crystal  space group  case  method  remark  surface energy [J/m2]
Ni₂Si  P6̄2m  (112̄1) slab, no spin  r2SCAN meta-GGA  -  1.93
Al₂CuAgS₄  I4̄2m  (105) slab  r2SCAN meta-GGA  -  0.58
Na2CdSnS4  I-4  (101) surface  r2SCAN+rVV10  perhaps lowered by a distortion  0.49
Tc3Co4Si  I4/mmm  (112) surface  r2SCAN meta-GGA  -  2.56
ordered Hf₀.₇₅Zr₀.₂₅O₂  P1  (1̄11) slab  r2SCAN meta-GGA  -  1.43
epsilon carbide (Fe₃C)  -  (202̄1) slab  r2SCAN meta-GGA  -  2.26
BaTeS3  Pnma  (110) surface  r2SCAN+rVV10  -  0.41
CaBi2Ta2O9  Cmc21  (511) surface  r2SCAN meta-GGA  -  1.08
AlTa₃C  Cmcm  (001) slab  r2SCAN meta-GGA  -  2.56
TaInS₂  P6̄m2  (0001) slab  r2SCAN meta-GGA  -  0.29
MgSc₂Si₂  P4/mbm  (301) slab  r2SCAN meta-GGA  -  1.51
cubic BaCl₂  -  (331) slab  r2SCAN+rVV10  -  0.36
AuPb  P63/mmc  (11-21) surface  r2SCAN meta-GGA  -  0.60
NiZnO₂  R3̄m  (101̄4) slab  r2SCAN+U  -  0.98
Na₂SO₃  P3̄  (011̄2) slab  r2SCAN meta-GGA  -  0.46
InAgSeS  I2₁2₁2₁  (102) slab  r2SCAN+rVV10  -  0.54
tetragonal double perovskite GaSr₂SbO₆  -  (001) slab  r2SCAN meta-GGA  -  1.33
InBiBa₄O₈  C2/m  (100) slab  r2SCAN meta-GGA  -  0.60
VO₅As  Cc  (010) slab  r2SCAN meta-GGA  -  0.83
Zr₂AsTe₂  R3̄m  (0001) slab  r2SCAN+D4  -  0.14
CdIn4P4Se  I-4  (101) surface  r2SCAN+rVV10  may be polar  0.91
Pt₆NiMg₅  Immm  (121) slab  r2SCAN meta-GGA  -  1.67
CaEuTbNbO6  P-1  (11-2) surface  r2SCAN meta-GGA  -  1.16
CdK₂O₂  Pbcn  (100) slab  r2SCAN meta-GGA  -  0.41